crystal  space group  system  method  remark  result  experiment
HfNiSi₂  Pmn2₁, #31  (100) face, 3.8 Å thick layer  DFT-PBEsol  -  work function 4.47 eV  -
Cu₃NbSSe₃  R3m, #160  -  DFT-PBE  -  ΔHf -0.55 eV atom⁻¹  -
ordered Na₀.₆K₀.₄F  R3̄m, #166  neutral F vacancy (VF) (site 2 of 3), vs. pure elements, 30 atoms/cell  DFT-PBE  doubtful: it includes the strain energy of another functional's geometry  formation energy E_f 6.55 eV  -
galena (PbS)  Fm-3m  (001) surface, 8.9 Å film  DFT-PBE  -  VBM depth below vacuum 4.36 eV  PbS (Fm-3m): ionisation energy = 5 eV (photoemission threshold)
Ag₂LiNbS₄  P4̄2m, #111  -  DFT-PBEsol  -  K0 21 GPa  -
AlInO₃  P6₃/mmc, #194  -  DFT-PBE  -  length of lattice vector a 3.286 Å; lattice parameter c 12.03 Å  -
ordered W₀.₅Mo₀.₅Ge₀.₅Si₁.₅  Amm2, #38  (010) face, 4.6 Å thick layer  PBE+rVV10L  -  work function 4.39 eV  -
trigonal Te  -  (0001) face, 6.0 Å thick layer  DFT (LDA)  -  γ_surf 0.30 J/m^2  -
ordered Sn₀.₅Ge₀.₅Te  Pmn2₁, #31  -  DFT (LDA)  -  electronic density of states near the Fermi level (within about 0.4 eV) 0.128 states/eV per atom  -
stishovite (O₂Si)  -  Ga on the Si site (GaSi), site fraction 1/8  DFT-PBE  doubtful: it includes the strain energy of another functional's geometry  substitutional energy 4.71 eV  -
SeSnTeZn  R3m, #160  (112̄0) face, 6.1 Å thick layer  DFT-PBEsol  -  computed VBM–CBM gap 0.22 eV  -
TaNbSb2  Imm2  (010) surface, 3.7 Å film  PET-OMat-S+D3(BJ) (machine-learned potential)  -  γ_surf 1.74 J/m^2  -